Calculations on a neutral P-site vacancy (VP) (site 6 of 6) in InGa3Al2P6 (Pmm2, orthorhombic) (24-atom supercell, referenced to the pure elements) with PET-OMat-S (machine-learned potential) yield a formation energy E_f of 3.34 eV.

Calculations on a neutral B-site vacancy (VB) in CaB2NbO6 (R-3, rhombohedral) (40-atom supercell, referenced to the pure elements) with DFT-r2SCAN yield a formation energy E_f of -0.77 eV.

Calculations on a neutral In-site vacancy (VIn) (site 1 of 4) in ordered In0.8Ga0.2As0.6Sb0.4 (Cm, monoclinic) (30-atom supercell, referenced to the pure elements) with optPBE-vdW (remark: doubtful: it includes the strain energy of another functional's geometry) yield a formation energy E_f of 1.69 eV.

With DFT-HSE06, we obtain for a neutral Ti-site vacancy (VTi) (site 2 of 2) in Ta2Ti3C5 (R-3m, rhombohedral) (40-atom supercell, referenced to the pure elements) (remark: doubtful: it includes the strain energy of another functional's geometry) a formation energy E_f of 8.32 eV.

With DFT-PBEsol, we obtain for a neutral Sn-site vacancy (VSn) in TiNbSn4 (I4/mcm, tetragonal) (24-atom supercell, referenced to the pure elements) a formation energy E_f of 2.28 eV.

With PET-MAD-S 1.6 (machine-learned potential), we obtain for a neutral Y-site vacancy (VY) in MgYPt2 (Fm-3m, cubic) (32-atom supercell, referenced to the pure elements) a formation energy E_f of 3.57 eV.

Calculations on a neutral F-site vacancy (VF) (1-fold site) in thallium tetrafluoroaluminate (C2/c, monoclinic) (24-atom supercell, referenced to the pure elements) with DFT-HSE06 (remark: doubtful: it includes the strain energy of another functional's geometry) yield a formation energy E_f of 5.88 eV.

Calculations on a neutral Nb-on-Al antisite defect (NbAl) (site 2 of 4) in Hf3NbAl8 (R3m, rhombohedral) (48-atom supercell, referenced to the pure elements) with r²SCAN+SOC (remark: doubtful: it includes the strain energy of another functional's geometry) yield a formation energy E_f of 0.57 eV.

Calculations on a neutral Pt-site vacancy (VPt) in PtPd3In4 (R3, rhombohedral) (32-atom supercell, referenced to the pure elements) with DFT-PBEsol yield a formation energy E_f of 1.25 eV.

Calculations on a neutral La-on-Au antisite in LaAuO3 (P21/m) (30-atom cell, from the pure elements) with DFT-r2SCAN yield a formation energy E_f of -6.71 eV.

Calculations on a neutral Ge-on-N antisite (next to 3 Ge and 1 Si) in SnGe4SiN8 (F-43m) (28-atom cell, from the pure elements) with r²SCAN+D3(BJ) yield a formation energy E_f of 6.17 eV.

Calculations on a neutral native K interstitial (K_i) in K3Ag3Sb2 (R-3m, rhombohedral) (32-atom supercell, referenced to the pure elements) with DFT-HSE06 (remark: doubtful: it includes the strain energy of another functional's geometry) yield a formation energy E_f of 1.40 eV.

Calculations on neutral Cu at an interstitial site (Cu_i) in LiCa2NTe (P4/mmm, tetragonal) (30-atom supercell, referenced to the pure elements) with DFT (LDA) (remark: doubtful: it includes the strain energy of another functional's geometry) yield a formation energy E_f of 2.00 eV.

Calculations on a neutral As interstitial in In2GaAs3 (P21) (24-atom cell, from the pure elements) with DFT (LDA) (remark: doubtful: it includes the strain energy of another functional's geometry) yield a formation energy E_f of 1.99 eV.

Calculations on a neutral Sb-site vacancy (VSb) (site 1 of 2) in FrRbSb3 (Fmmm, orthorhombic) (30-atom supercell, referenced to the pure elements) with mBEEF yield a formation energy E_f of 1.44 eV.

Calculations on a neutral Cs-site vacancy (VCs) in CsCuCdSe2 (C2/m, monoclinic) (30-atom supercell, referenced to the pure elements) with optPBE-vdW (remark: doubtful: it includes the strain energy of another functional's geometry) yield a formation energy E_f of 3.34 eV.